{"formula": "NaTlHPO3", "sg": "C2", "xc": "r²SCAN+rVV10", "density [g/cm³]": 4.89, "energy above competing phases [meV/atom]": 26, "cohesive energy [eV/atom]": 4.28}